Simulation summary

## gas-phase reaction AlMe2(StBu) → AlMe2(SH) + Me2C=CH2
PBE0-D3(BJ) results
size of the imaginary frequency along the reaction coordinate at the transition state: 918 cm⁻¹
breaking C-H bond length in the transition state: 1.213 Å
breaking S-C bond length in the transition state: 2.876 Å
d$_{TS}$(S-H), forming bond: 1.917 Å